| Formula | Case | Theory | Remark | Mo 3d5/2 BE (vs. E_F, one-point calibration to experiment) [eV] | Mo 3d5/2 CLS relative to the substrate component [eV] | Initial-state Mo 3d5/2 chemical shift referenced to the substrate signal [eV] | Screening component of the substrate-referenced molybdenum 3d5/2 binding-energy shift [eV] |
|---|---|---|---|---|---|---|---|
| bare Mo(110) | surface Mo atom (bonded to 10 Mo, and to Si of the adsorbate; 0.1 Å above the adsorbate-free surface's top heavy atom) beside the adsorbed product of the step SiH3* → SiH2* + H* (earlier: SiH4 dissociates at its bond to H), coverage 0.89 per nm² | r2SCAN ΔSCF on r2SCAN+rVV10 geometries | its lab check passed, but had no case like this; the product may have lower forms | 227.77 | -0.12 | 0.00 | -0.12 |